DFT results

formula & symmetry & case & method & remark & result \\
\hline
bare Si(100) in the p(2×2) buckled-dimer reconstruction & - & surface Si atom (bonded to H and 3 Si; 0.2 Å below the adsorbate-free surface's top heavy atom) beside reacted HBr (split into Br (on Si) and H (on Si)), at a coverage of 0.85/nm² & r2SCAN on r2SCAN+rVV10 geometries & other products may be lower & atoms-in-molecules (AIM) charge on Si in the ground state 0.74 e; Bader charge on core-ionised Si, counting the hole's positive charge -0.68 e \\
amorphous Al2O3 with 7.2 OH groups/nm² & - & Si atom (bonded to 2 H and I, and to O of the surface) of intact adsorbed SiH2I2, at a coverage of 0.90/nm² & r2SCAN on r2SCAN+rVV10 geometries & one small patch, and a learned potential made the glass; the surface is metastable, as it has a lower form; partly dissociated, with a bond stretched by over 18%; a bond of the surface opens & atoms-in-molecules (AIM) charge on Si in the ground state 2.54 e; Bader charge on core-ionised Si, counting the hole's positive charge 1.52 e; extra electrons in the adsorbate's Bader volumes with the core hole relative to the ground state (overestimate of charge transfer) 0.23 \\
bare β-Si3N4(0001) & - & surface Si atom (bonded to 3 N, and to Cl of the adsorbate; 0.2 Å below the adsorbate-free surface's top heavy atom) beside reacted AlMe2Cl (split into Al (on N), 2 × CH3 (on Si) and Cl (on Si)), coverage 0.67 per nm² & r2SCAN on r2SCAN+rVV10 geometries & the surface is metastable, as it has a lower form; other products may be lower & atoms-in-molecules (AIM) charge on Si in the ground state 3.02 e; Bader charge on core-ionised Si, counting the hole's positive charge 2.80 e \\
alpha-quartz silica & #154 & K interstitial, charge +1, atom: Si with 4 O at 1.59 to 1.64 Å, 3.0 Å from the defect & DFT-r2SCAN & - & QTAIM atomic charge of Si in the ground state 3.23 e; Si Bader charge variation ΔQ with respect to the perfect lattice 0.00 e \\
pristine RuAl (110) facet & - & Si atom (bonded to N and 3 C; one of 2 alike) of intact adsorbed SiMe3(NHSiMe3), at a coverage of 1.00/nm² & r2SCAN on r2SCAN+rVV10 geometries & at best metastable, as a reacted form is lower & atoms-in-molecules (AIM) charge on Si in the ground state 2.88 e \\
4H-SiC & P63mc & C on Si's site next to O on C's site, 4H polytype, charge 0, on the Si site with 4 C at 1.88 to 1.89 Å and the C site with 4 Si at 1.88 to 1.90 Å, atom: Si with 1 O at 1.83 Å and 3 C at 1.85 to 1.86 Å, 1.8 Å from the defect & DFT-r2SCAN & - & QTAIM atomic charge of Si in the ground state 2.81 e; Si Bader charge variation ΔQ with respect to the perfect lattice 0.08 e \\
sinoite (disilicon dinitride oxide) & - & O–O complex (O_{N}–O_{N}), charge -2, atom: Si with 2 O at 1.63 to 1.67 Å, 1 N at 1.74 Å and 1 Si at 2.25 Å, 1.4 Å from the defect & DFT-r2SCAN & the vacancy's electrons may be shared out unevenly & QTAIM atomic charge of Si in the ground state 1.96 e; Si Bader charge variation ΔQ with respect to the perfect lattice -1.17 e \\
pristine CoSi2(111) terminated by a complete Si–Co–Si triple layer & - & surface Si atom (bonded to 3 Co and 3 Si, and to Cl of the adsorbate; level with the adsorbate-free surface's top heavy atom; one of 2 alike) beside intact adsorbed AlCl3, at a coverage of 0.91/nm² & r2SCAN on r2SCAN+rVV10 geometries & - & atoms-in-molecules (AIM) charge on Si in the ground state 0.77 e; Bader charge on core-ionised Si, counting the hole's positive charge -0.16 e \\
(2×2)-O_hcp/Ru(0001) at θ_O = 0.25 & - & Si atom (bonded to N and 3 C) of intact adsorbed SiMe3(NMe2), at a coverage of 0.99/nm² & r2SCAN on r2SCAN+rVV10 geometries & the hole is probably overscreened in this small cell & Bader charge on core-ionised Si, counting the hole's positive charge 2.08 e; extra electrons in the adsorbate's Bader volumes with the core hole relative to the ground state (overestimate of charge transfer) 0.37 \\
amorphous InGaZnO4 with 6.9 OH groups/nm² & - & Si atom (bonded to 4 O, and to O of the surface) of intact adsorbed Si(OEt)4, at a coverage of 0.86/nm² & r2SCAN on r2SCAN+rVV10 geometries & one small patch, and a learned potential made the glass; the surface is metastable, as it has a lower form; partly dissociated, with a bond stretched by over 18%; a bond of the surface opens & atoms-in-molecules (AIM) charge on Si in the ground state 3.21 e; Bader charge on core-ionised Si, counting the hole's positive charge 3.35 e; extra electrons in the adsorbate's Bader volumes with the core hole relative to the ground state (overestimate of charge transfer) 0.26 \\
clean NiSi(010) slab (Miller indices referred to the Pnma cell with b shortest) & - & surface Si atom (bonded to 4 Ni, and to Cl and Ti of the adsorbate; level with the adsorbate-free surface's top heavy atom; one of 2 alike) beside reacted TiCl4 (split into Cl3Ti (on Ni and Si) and Cl (on Si)), at a coverage of 0.89/nm² & r2SCAN on r2SCAN+rVV10 geometries & the thin slab distorts; the surface is metastable, as it has a lower form; other products may be lower & atoms-in-molecules (AIM) charge on Si in the ground state 0.64 e; Bader charge on core-ionised Si, counting the hole's positive charge -0.04 e; max–min spread in initial-state Si 2p3/2 chemical shifts among like atoms 0.22 eV \\
clean C54-TiSi2(001) & - & Si atom (in H7NSi3; bonded to 3 H and N, and to Ti of the surface) of reacted trisilylamine (split into H8NSi3 (on Si and Ti) and H (on Si and Ti)), at a coverage of 0.64/nm² & r2SCAN on r2SCAN+rVV10 geometries & the thin slab distorts; the surface is metastable, as it has a lower form; other products may be lower & atoms-in-molecules (AIM) charge on Si in the ground state 2.68 e; Bader charge on core-ionised Si, counting the hole's positive charge 1.83 e; extra electrons in the adsorbate's Bader volumes with the core hole relative to the ground state (overestimate of charge transfer) 0.72 \\